Simulation summary

We ran r2SCAN-D4/SMD//B3LYP-D4 on the aqueous reaction HOCl + H16OSi10 (SMILES O[SiH]1[SiH]2[SiH2][SiH]3[SiH2][SiH]([SiH2]2)[SiH2][SiH]1[SiH2]3) → HCl + H16O2Si10 (SMILES O[SiH]1O[SiH]2[SiH2][SiH]3[SiH2][SiH]([SiH2]2)[SiH2][SiH]1[SiH2]3) (1 mol dm⁻³ in pure water, undissociated forms, no explicit solvent) (remark: checked against only a few measurements) and found that its Gibbs free energy of reaction at 25 °C is -406.1 kJ/mol.
When the reaction HCl + Sn(OH)3(OSnF(OH)2) → SnFCl(OH)2 + Sn(OH)4 in aqueous solution (1 mol dm⁻³ in pure water, undissociated forms, no explicit solvent) is calculated with r2SCAN-D4/SMD//B3LYP-D4 (remark: checked against only a few measurements), the Gibbs free energy of reaction at 25 °C is -58.6 kJ/mol.
We ran ωB97M-V/C-PCM//B3LYP-D4 on H2O + Ti(OH)(OSiH3)3 → SiH3(OH) + Ti(OH)2(OSiH3)2 (in water) (1 mol dm⁻³ in pure water, undissociated forms, no explicit solvent) (remark: checked against only a few measurements) and found that its Gibbs free energy of reaction at 25 °C is 12.3 kJ/mol.
We ran ωB97M-V/C-PCM//B3LYP-D4 on the reaction H2O2 + In(NH2)2(NH3)(NHIn(NH2)2(NH3)) → In(NH2)2(NH3)(OOH) + In(NH2)3(NH3) in aqueous solution (1 mol dm⁻³ in pure water, undissociated forms, no explicit solvent) (remark: checked against only a few measurements) and found that its Gibbs free energy of reaction at 25 °C is -19.8 kJ/mol.
When the aqueous reaction SiH2(CH3)2 + H2O2 → SiH(OH)(CH3)2 + H2O (undissociated molecules at 1 mol/L in pure water, no explicit solvent) is calculated with DLPNO-CCSD(T)/CBS//B3LYP-D4 plus ωB97M-V/SMD solvation (remark: checked against only a few measurements), the Gibbs free energy of reaction at 25 °C is -441.8 kJ/mol.
We ran ωB97M-V/C-PCM//B3LYP-D4 on the aqueous reaction NH2OH + GeH2(OH)(GeH3) → GeH2(OH)(ONH2) + GeH4 (undissociated molecules at 1 mol/L in pure water, no explicit solvent) (remark: checked against only a few measurements) and found that its Gibbs free energy of reaction at 25 °C is -10.7 kJ/mol.
When H2O2 + SiH3(OH) → H2O + SiH2(OH)2 (in water) (1 mol dm⁻³ in pure water, undissociated forms, no explicit solvent) is calculated with LC-ωPBE-D3(BJ)/SMD//B3LYP-D4 (remark: checked against only a few measurements), the Gibbs free energy of reaction at 25 °C is -441.7 kJ/mol.
We ran DLPNO-CCSD(T)/CBS//B3LYP-D4 plus ωB97M-V/SMD solvation on the H3PO4 + TiF3(NH2) reaction leading to NH3 + TiF3(OP(O)(OH)2) in an aqueous medium (1 mol dm⁻³ in pure water, undissociated forms, no explicit solvent) (remark: checked against only a few measurements) and found that its Gibbs free energy of reaction at 25 °C is -40.6 kJ/mol.